Calculated properties

Task: estimate the HSE06-D3//r²SCAN+rVV10 result for SiMe3(NHSiMe3) adsorbed on Si(111), with one CH3 on each top Si atom (molecularly adsorbed at 0.87 per nm²) (remark: not checked against measurements).
Answer: adsorption energy (negative if bound) -0.48 eV

Task: estimate the RPA+rSE@PBEsol//r²SCAN+rVV10 result for SiCl4 on Si-H-terminated α-cristobalite SiO2(101) (4.9 Si-H per nm²) (molecularly adsorbed at 0.61 per nm²) (remark: not checked against measurements).
Answer: adsorption energy (negative if bound) -0.31 eV